First-principles data

With DFT-HSE06, we obtain for the (0001) facet of K2SrNb6Cl18 [R-3] (half a plane of Sr termination above KCl3, from the bulk band edges) an EA of 3.68 eV.
Calculations on the (110) facet of Bi3AsS6 [Cmc21] (S termination above Bi, from the bulk band edges) with r²SCAN+rVV10 yield an EA of 4.10 eV.
Calculations on the (10-14) facet of MoF3 [R-3c] (F termination above MoF, from the bulk band edges) with DFT-HSE06 yield an EA of 3.23 eV.
With DFT-r2SCAN, we obtain for the (100) facet of BaLaCuO3 [Cmcm] (BaLaCuO3 termination above BaLaCuO3, from the bulk band edges) an EA of 0.86 eV.
Calculations on the (110) facet of Ga8BiAs7 [F-43m] (Ga termination above Ga2As4, from the bulk band edges) with DFT-r2SCAN yield an EA of 4.58 eV.
With DFT-HSE06, we obtain for the (001) facet of wolframite-type FeNbO4 (2 O termination above FeNb, from the bulk band edges) an EA of 4.39 eV.
Calculations on the (211) facet of Ag3Sn2Ge3P6 [I-43m] (Ag termination above Ge2P2, from the bulk band edges) with DFT-r2SCAN yield an EA of 4.13 eV.
With DFT-r2SCAN, we obtain for the (100) facet of PbFCl-type NdSF (half a plane of NdSF termination above NdSF, from the bulk band edges) (remark: 4f levels left out) an EA of 4.07 eV.
Calculations on the (001) facet of Cu2MgSiSe2S2 [Fmm2] (half a plane of Cu termination above 2 Se, from the bulk band edges) with DFT-HSE06 yield an EA of 3.07 eV.
Calculations on the (11-20) surface of Bi3ScS6 [R-3] (ending in Bi over S, from the bulk band edges) with r²SCAN+rVV10 yield an EA of 3.67 eV.
With DFT-r2SCAN, we obtain for the (100) facet of LiCa2InGe2 [Pnma] (LiCa termination above CaIn, from the bulk band edges) an EA of 1.99 eV.
Calculations on the (001) facet of Ca7CuPt2O12 [C2] (O termination above 2 Ca, from the bulk band edges) with DFT-r2SCAN yield an EA of 2.28 eV.